F_i in amorphous InGaZnO4 with a low mass density of 5.24 g/cm³, at a site where it rests at charge -1 as a fluoride ion, with F bonded to Zn at 1.96 Å, Zn at 2.01 Å, Fermi level at the conduction band minimum, against ½F2 | hybrid DFT (HSE06) (remark: a learned potential made the glass; not checked against measurements; one site in one model) | defect formation energy E^f[X^q] for q = -1: -3.56 eV
inward diffusive transport of boron at the stepped (211)-oriented Rh surface, 1.4 B atoms/nm², from its most stable site on the surface to that up to 2.15 Å deep | r2SCAN+rVV10 on rescaled rev-vdW-DF2 geometries (remark: not checked against measurements; the slab may have a lower magnetic state) | overall barrier height excluding zero-point energy: 1.21 eV
sixth transition state in the aqueous cleavage of the Si-N bond of Si(NHSiH3)F2-NHSiH3 (a cluster model of silicon nitride) by two HF, 3 further explicit waters, etchant at 1 mol/L, its parts already together, associative path; at this point: Si-N breaks | ωB97M-V/SMD//B3LYP-D4 | bond order (Wiberg) of the Si–N linkage to the departing fragment: 0.04 | partial charge on the central Si from IAO population analysis: 2.00 e | net atomic charge of the leaving N from IAO population analysis: -1.02 e
corundum (Al2O3), point defect Ir_Al, charge -1, spin 1/2, about C1 symmetry | hybrid DFT (HSE06) | total aluminum spin population: 0.00 electrons | total iridium spin population: 0.73 electrons | total oxygen spin population: 0.27 electrons
amorphous In-Zn oxide (In:Zn = 2:1), O atom (bonded to 4 In; to 3 In without the defect; 3.92 Å from the defect) at an O vacancy (charge 0; the missing O was bonded to 3 In and 1 Zn; nearest metals Zn at 1.8 Å, In at 1.8 Å, In at 2.5 Å, In at 2.7 Å and Zn at 3.8 Å) | DFT (r2SCAN) (remark: not checked against measurements; a learned potential made the glass; with the core hole its sign may differ) | initial-state chemical shift of the O 1s binding energy from its mean in the defect-free film: -0.16 eV | change in the atom's initial-state O 1s binding energy on introducing the defect: 0.09 eV
Ir interstitial in a-Si4O5N2, charge 0, mean over cells' lowest sites | PBEsol on r2SCAN geometries (remark: not checked against measurements; a learned potential made the glass) | solution energy relative to bulk Ir: 2.90 eV | E_sol vs. isolated Ir atom: -5.48 eV
4H-SiC (space group P63mc), N on C's site next to a vacancy of C, on the hexagonal site of C and the quasi-cubic site of C, net spin 1 μB at charge 0 and 0 μB at charge -1 | HISS | mass-weighted displacement ΔQ between charge states 0 and -1: 1.32 amu^½ Å | largest atom displacement on changing charge state, 0/-1: 0.20 Å
initially bare TiN(100), after 11.2 exchanges per nm² of N for 2 O, one impact of a neutral 25 eV Ar atom, incident along the normal, aimed at a point 0.1 Å from the highest Ti atom, on a line that passes 0.10 Å from Ti at the top and 1.69 Å from O 0.4 Å above the top, slab at 0 K | r2SCAN molecular dynamics (remark: not checked against measurements; one trajectory, not a mean) | kinetic energy of the reflected argon atom: 2.81 eV | retained energy fraction of reflected Ar: 11.2 % | Ar reflection angle (from the surface normal): 12 ° | lab-frame scattering angle of reflected Ar w.r.t. its incident direction: 168 °
Ge(111) with a monolayer of H (one on each outermost Ge atom), etch step (*Ge)3Ge(OH) + H2O(g) + NH3(g) → (*Ge)2Ge(OH)2 + *GeH + NH3(g) (H2O breaking the Ge-Ge back bond, with NH3 as the proton's relay), 1.25 nm² cell | HSE06-D3(BJ)//r2SCAN+rVV10 with a ωB97M-V cluster correction (remark: r2SCAN+rVV10 missed its lab check on barriers) | forward barrier from the adsorbed state: 2.71 eV | transition-state energy relative to the separated reactants: 1.89 eV | energy barrier for the back reaction from the adsorbed product complex: 1.35 eV
baddeleyite (O2Zr), point defect Ba_Zr, net spin 2 μB at charge +2 and 1 μB at charge +1 | hybrid DFT (HSE06) (remark: the same atoms are lower as another defect; from an extrapolated curve; such values missed their lab check) | reorganisation energy λ for q = +2, starting at the q = +1 equilibrium geometry: 1.23 eV | S (q = +2, from the q = +1 geometry): 33
a-In2O3, O atom (bonded to 4 In; 3.15 Å from the defect) at interstitial H (charge -1; as H on metal; nearest metals In at 2.0 Å, In at 2.1 Å, In at 2.4 Å, In at 2.8 Å and In at 3.3 Å) | DFT (r2SCAN) (remark: such values missed their lab check; a learned potential made the glass; usually not the lowest form at this charge) | ¹⁷O quadrupole coupling C_Q (eQV_zz/h): -2.55 MHz | electric-field-gradient (EFG) asymmetry η: 0.32
hafnon (HfO4Si), point defect Pb_Hf | DD-RSH-CAM (remark: a charge may not be stable) | zero-phonon line for hole capture in charge state -1: 4.70 eV | reorganisation energy λ for hole capture by a centre of charge -1: 1.21 eV | average phonon energy for hole capture in charge state -1: 81 meV | lower bound on the Huang–Rhys factor S for hole capture in charge state -1: 15.0 | crossing-point barrier for nonradiative multiphonon hole capture by the center in charge state -1: 2.52 eV | emission peak energy for radiative hole capture in charge state -1: 3.49 eV
non-crystalline In-Zn oxide of metal composition In:Zn = 5:1, O atom (neighbours In at 2.12 Å (which has 5 O), In at 2.13 Å (5 O), Zn at 2.21 Å (5 O), In at 2.36 Å (6 O); 2.03 Å from the defect) at an O vacancy holding one H (charge +1; as H on metal; the missing O was bonded to 4 In; nearest metals In at 2.0 Å, In at 2.3 Å, In at 2.5 Å, In at 2.9 Å and Zn at 3.4 Å) | DFT (r2SCAN) (remark: not checked against measurements; a learned potential made the glass; without the cell's charged background, about 0.2 eV higher per unit of positive charge; with the core hole its sign may differ) | initial-state chemical shift of the O 1s binding energy from its mean in the defect-free film: 0.05 eV | change in the atom's initial-state O 1s binding energy on introducing the defect: 0.49 eV
Al–Sb bond oxidation in Al(OH)2(H2O)-SbH2 (AlSb cluster model) by aqueous H2O2, 3 further explicit waters, etchant at 1 mol/L, multistep oxidation | ωB97M-V/SMD//B3LYP-D4 (remark: this method missed its lab check; the metal has fewer neighbors than in many solids, so may react far more easily than its film; the metal may hold too few waters; ωB97M-V's barriers on metals are below measured ones) | gas-phase electronic contribution to ΔG‡ at 25 °C: 93.2 kJ mol⁻¹ | continuum solvation contribution to ΔG‡ at 25 °C: -53.4 kJ mol⁻¹ | ZPE contribution to ΔG‡ at 25 °C: -5.3 kJ mol⁻¹ | thermal enthalpy contribution to ΔG‡ at 25 °C: -0.2 kJ mol⁻¹ | entropy term (-TΔS) of the free energy barrier at 25 °C: 2.5 kJ mol⁻¹
initially clean Cu(111) with 4.6 H atoms added per nm², recoil ejection of Cu from the surface, kick along the outward normal to the Cu atom, which has 9 Cu-Cu and 2 Cu-H bonds to the surface and lies 0.91 Å below the highest atom, 0.66 nm² cell at 0 K | RPBE on r2SCAN geometries (remark: the same calculation in r2SCAN missed its lab check on differences between elements' cohesive energies) | single-point removal energy of neutral Cu with no geometry optimization: 3.78 eV
gaseous Sc(NCO)3, name: tris(isocyanato)scandium | binary-encounter-Bethe (BEB) theory on G0W0 levels//ωB97X-D3(BJ) (remark: not checked against measurements) | electron-impact TICS at 12 eV: 0.261 Å² | electron-impact TICS at 15 eV: 1.58 Å² | electron-impact TICS at 20 eV: 4.77 Å² | electron-impact TICS at 30 eV: 10.0 Å² | electron-impact TICS at 50 eV: 15.0 Å² | electron-impact TICS at 70 eV: 16.7 Å²